Q: What does rev-vdW-DF2//r2SCAN+rVV10 give for the removal of one surface atom as GeO(g) on Ge(100)-(2×1) whose dimer atoms each bear one H, after 6.3 O per nm² have adsorbed (surface area of 1.28 nm² per cell) (remark: not checked against measurements; a rebuilt layer, which a real surface needn't reach; an upper bound)?
A: The lowest removal energy found among the sites, with any ligands supplied by the surface is 3.30 eV.